Calculated properties

crystal  space group  system  theory  remark  result
L12 Al3Sc  Pm-3m  In on Al's site  DFT (PBEsol)  not checked against measurements  P_min, lowest principal value of the elastic dipole tensor Pij (P > 0 for expansion) 3.2 eV; second-largest principal component of the elastic dipole tensor (positive if the defect expands the lattice) 4.0 eV; P1 (elastic dipole principal values ordered P1 ≥ P2 ≥ P3, positive for dilatation of the crystal) 4.0 eV
reaction of Si(NHSiH₃)(OH)₂-NHSiH₃ (SiN cluster model) with liquid water to break the Si-N bond  -  3 further explicit waters, in pure water, associative path  B3LYP-D4/C-PCM  this method missed its lab check; ωB97M-V's Si-N barriers are far below those from measured etch rates  Gibbs energy change at 25 °C on going from the structure at the foot of the ωB97M-V barrier to the one at its top 99.3 kJ mol⁻¹
diamond cubic Si  -  substitutional Au impurity (Au_Si), charge +1, spin 1, about Cs symmetry, nucleus: Si with 4 Si at 2.35 to 2.36 Å, 5.95 Å from the atom with the most spin, mean of 2 alike  r2SCAN on HSE06 geometries  the ground state is unsure; the isotropic part lacks core polarization  Fermi-contact hyperfine coupling a for silicon-29 -9.53 MHz; anisotropic HF interaction constant b for ²⁹Si (defined by A∥ = a + 2b) -2.06 MHz
the reaction MoO(PhEt)* → MoO* + PhEt* on Mo(321)  -  PhEt: ethylbenzene  r2SCAN+rVV10//rev-vdW-DF2  the same calculation in rev-vdW-DF2 missed its lab check  transition-state energy relative to the adsorbed reactant 0.82 eV
uncovered GaN (101̄0) crystal face  -  etch step CF4(g) → CF3 (on 1 Ga and 1 N) + F (on 1 Ga) (CF4 breaking its C-F bond), 0.99 nm² cell  r2SCAN+rVV10  charges from the smooth valence density  QTAIM charge of the reacting Ga atom in the transition state 1.70 e; QTAIM charge of the reacting N atom in the transition state -1.46 e; QTAIM charge of the reacting C atom in the transition state 2.32 e; QTAIM charge of the reacting F atom in the transition state -0.64 e
a-In-Ga-O (cation ratio In:Ga = 3:1)  -  O atom (neighbours In at 2.06 Å (which has 5 O), In at 2.07 Å (6 O), In at 2.10 Å (6 O)), defect-free, quenched sample 4, 1 eV broadening, energy scale calibrated to ZnO's measured peak  r2SCAN with half a core hole  such values missed their lab check; a learned potential made the glass  O K-edge XANES onset energy at σ = 0.25 Mb 531.17 eV; centre of gravity of the oxygen K-edge X-ray absorption spectrum over 528–548 eV 538.39 eV; 1st peak energy in O K-XANES (of 2 peaks) 533.4 eV; O K-edge absorption peak energy (2nd of 2 peaks) 538.5 eV
amorphous InGaZnO4 (cooled at 270 K/ps)  -  Ga atom (bonded to 4 O; 3.15 Å from the defect) at interstitial H (charge -1; as H on metal; nearest metals Zn at 1.6 Å, Zn at 2.0 Å, In at 2.7 Å, Ga at 2.8 Å and Zn at 3.1 Å)  LAK on r2SCAN geometries  such values missed their lab check; a learned potential made the glass; usually not the lowest form at this charge; includes a lasting rearrangement of the glass  C_Q(⁷¹Ga) -20.4 MHz
non-crystalline In–Ga–Zn oxide with [In]:[Ga]:[Zn] = 1:1:2  -  Ga atom (bonded to 4 O; 3.91 Å from the defect) at interstitial H (charge +1; as a hydroxyl; nearest metals In at 2.5 Å, Zn at 2.5 Å, In at 2.7 Å, In at 2.7 Å and Zn at 2.7 Å)  DFT (r2SCAN)  such values missed their lab check; a learned potential made the glass  C_Q(⁷¹Ga) 24.2 MHz; EFG tensor asymmetry 0.41
polar Pca2₁ HfO₂ containing Fe on 6.25% of cation sites together with compensating O-site vacancies on 1.56% of O sites  -  stress-free, one quasi-random Hf30Fe2O63 cell, single domain, axis 1 the long one and 3 along the polarization as counted from fluorite  hybrid DFT (HSE06)  not checked against measurements  elastic stiffness constant C11 317 GPa; elastic stiffness constant C22 393 GPa; elastic stiffness constant C33 396 GPa; elastic stiffness constant C23 121 GPa; elastic stiffness constant C13 82 GPa; elastic stiffness constant C12 114 GPa
an isolated pair of neutral Zn and Tc atoms  -  lowest electronic state found, spin-unrestricted  scalar-relativistic r2SCAN  -  expectation value of the total spin-squared operator S² at r = 0.7 Å 0.76; expectation value of the total spin-squared operator S² at r = 0.8 Å 0.76; expectation value of the total spin-squared operator S² at r = 0.9 Å 0.76; expectation value of the total spin-squared operator S² at r = 1 Å 0.76; expectation value of the total spin-squared operator S² at r = 1.1 Å 0.76; expectation value of the total spin-squared operator S² at r = 1.2 Å 0.76
Re(0001) with 3.8×10¹⁴ cm⁻² Cl adsorbed on the terrace  -  etch step *ReCl3 + *Cl → ReCl4(g) (the Re is an adatom, and takes Cl from the terrace), 1.05 nm² cell  r2SCAN+rVV10  not checked against measurements; the open-shell product is less sure; the path was followed in a higher electronic state  desorption energy (E_des) of the gas-phase product 5.23 eV
a-In-Zn-O (cation ratio In:Zn = 1:1)  -  In atom (bonded to 5 O at 2.06 to 2.21 Å), defect-free, quenched sample 4  HSE06 on r2SCAN geometries  such values missed their lab check, which had only other elements; a learned potential made the glass  ¹¹⁵In NMR quadrupolar coupling parameter C_Q 211 MHz
hexagonal close-packed Ru  -  lattice vacancy neighboring a substitutional Pd impurity (v_Ru–Pd_Ru), in the lowest form on its migration path  DFT (r2SCAN)  a rival form or path lies close; the same calculation in PBEsol missed its lab check  relaxation volume -2.9 Å3
gaseous Si(NH2)2  -  name: diamidosilicon  PBE0-D3(BJ)//ωB97X-D3(BJ)  not checked against measurements  VIE 8.66 eV; adiabatic ionization energy (AIE) 8.08 eV
substrate-free ultrathin film of anatase-type TiO₂ (parent space group I41/amd, (001) orientation, 6 cation layers)  -  2×2 cell, with 1 × (O replaced by 2 Cl) on each face per 57 Å² cell  LDA on r2SCAN+rVV10 geometries  not checked against measurements; these methods wrongly put other TiO2 phases below rutile  energy relative to the bulk rutile (P42/mnm) phase and free HCl and H2O at 0 K 199.0 meV per cation; energy of the parent bulk crystal relative to bulk rutile (P42/mnm) -35.8 meV per cation
monoclinic HfO2  P21/c  In on Hf's site next to a vacancy of O, on the O site with 3 Hf neighbours at a mean 2.08 Å, net spin 0 μB at charge -1 and 1 μB at charge -2  DFT (r2SCAN)  one charge would lose its carrier to a band; from an extrapolated curve; such values missed their lab check  structural relaxation energy of the q = -2 state from the atomic positions of the q = -1 state 0.72 eV; electron–phonon coupling strength (Huang–Rhys factor) in charge state -2, from the geometry of charge state -1 19